Computed values

PBEsol gives SrO4 (space group P2/m) (remark: doubtful: a missing or small moment may come from starting with too little spin, or none) a calculated band gap of 0.00 eV.
HSE06 predicts that ordered AlSe<sub>0.2</sub>S<sub>0.8</sub> (space group Immm, #71) has a calculated band gap of 0.00 eV.
PBEsol predicts that Sn<sub>2</sub>Pb<sub>4</sub>S<sub>3</sub>Se<sub>3</sub> (space group Cm, #8) has a calculated band gap of 0.15 eV.
GW (G0W0@r2SCAN) gives AlGaBP<sub>3</sub> (space group Cm, #8) (in the unit cell of GaAlBAs<sub>3</sub>) a calculated band gap of 1.86 eV.
r²SCAN predicts that Ti<sub>6</sub>CSe<sub>2</sub> (space group C2/m, #12) (biaxial ε<sub>∥</sub> = -2.4%, (001) plane) has a calculated band gap of 0.00 eV.
PBEsol+DMFT predicts that CoLa<sub>2</sub>MgC (space group P4/mmm, #123) (under 4 GPa pressure) has a calculated band gap of 0.00 eV.
r2SCAN+rVV10 predicts that InHf<sub>4</sub>C<sub>2</sub>Sb (space group P-6m2, #187) has a calculated band gap of 0.00 eV.
r2SCAN+SOC predicts that AlTa (space group P4/mmm, #123) (in the unit cell of TaRu) has a calculated band gap of 0.00 eV. As measured, unstrained AlTa (phase not stated) has a band gap of 0 eV (metallic, no gap).
LDA gives Pd<sub>2</sub>Mn (space group Fmmm, #69) a calculated band gap of 0.00 eV.
HSE06 predicts that Pt<sub>3</sub>Te<sub>2</sub> (space group R32, #155) has a calculated band gap of 0.00 eV.
r2SCAN+SOC gives BeFe2Si (space group P4/mmm) a calculated band gap of 0.00 eV.
HSE03 gives ZrWV2C4 (space group C2/m) a calculated band gap of 0.00 eV.
HSE06 predicts that Zr<sub>2</sub>TiHfO<sub>2</sub> (space group Cm, #8) has a calculated band gap of 0.00 eV.
evGW0@PBEsol gives In<sub>7</sub>Te<sub>10</sub> (space group R32, #155) (under 4.5 GPa pressure) a calculated band gap of 1.49 eV.
BEEF-vdW predicts that MoNbSeTe<sub>3</sub> (space group P-6m2, #187) (ε_[1-100] = -1.5%, uniaxial) has a calculated band gap of 0.00 eV.
PBEsol+DMFT gives VAg2 (space group Immm) (remark: not the ground state) a calculated band gap of 0.00 eV.